First-principles data

Crystal  System  Theory  Remark  b(⁹¹Zr) (axial hf coupling, A∥ = a + 2b) [MHz]
monoclinic zirconium(IV) oxide  C$_{O}$–Ga$_{Zr}$, charge +2, spin 1/2, on the O site with 3 Zr at a mean 2.09 Å, about C1 symmetry, nucleus: Zr with 7 O at 2.05 to 2.28 Å, 3.11 Å from the atom with the most spin  r²SCAN on HSE06 geometries  the isotropic part lacks core polarization; in a test radical the isotropic part was over 25% off the all-electron value  -1.55